Crystal, System, Method, Remark, Result
"Si(100)-(2×1), with one H on each dimer atom", "etch step Cl2(g) → Cl (on a further Si) + Cl (on the site's own Si and its neighbour Si), with the surface's Si-Si (the named bond) parted (the first reaction of Cl2 near the Si-Si dimer bond of (*Si)2(*SiH)SiCl), 1.18 nm² cell", transition-state theory on r²SCAN+rVV10, this method missed its lab check on barriers; another bond may react more easily, "common logarithm of the reaction frequency per free site in s⁻¹ at 25 °C, gas supplied at 1 Torr -0.1; common logarithm of the reaction frequency per free site in s⁻¹ at 250 °C, gas supplied at 1 Torr 1.1; common logarithm of the reaction frequency per free site in s⁻¹ at 600 °C, gas supplied at 1 Torr 1.9; log10 of the unimolecular rate constant in s⁻¹ at 25 °C, adsorbed state to transition state 5.7; log10 of the unimolecular rate constant in s⁻¹ at 250 °C, adsorbed state to transition state 8.5; log10 of the unimolecular rate constant in s⁻¹ at 600 °C, adsorbed state to transition state 10.0"
α-cristobalite SiO2(101) with a single-silanol surface concentration of 4.9 × 10¹⁴ cm⁻², "reaction O-H* + NbF5 → O-NbF4* + HF (first ligand exchange), simulation cell of area 1.63 nm²", transition-state theory on r²SCAN+rVV10, this method missed its lab check on barriers; the products lie above the transition state, log10 of the number of barrier crossings per second per free site from the gas at 1 Torr and 400 °C 4.1; common logarithm of the rate coefficient in s⁻¹ for reaction from the adsorbed state at T = 100 °C 3.5; common logarithm of the rate coefficient in s⁻¹ for reaction from the adsorbed state at T = 200 °C 5.3; common logarithm of the rate coefficient in s⁻¹ for reaction from the adsorbed state at T = 300 °C 6.4; common logarithm of the rate coefficient in s⁻¹ for reaction from the adsorbed state at T = 400 °C 7.2